- ZnF₂(110) with a single extra ZnF₂ formula unit, added Zn atom (originally bonded to 5 F) carrying 1 PMe3, lateral cell area of 1.65 nm²: r2SCAN+rVV10 (remark: a state may be metastable) Bader charge of the Zn atom 1.27 e, net Bader charge of all ligands 0.37 e, displacement of the Zn atom away from the surface 0.38 Å, shortest surface bond of the Zn atom 1.90 Å, number of surface bonds retained by the Zn atom 3